GeO4Ti (I41/a, no. 88) by PBEsol → volume 9.4 Å^3/atom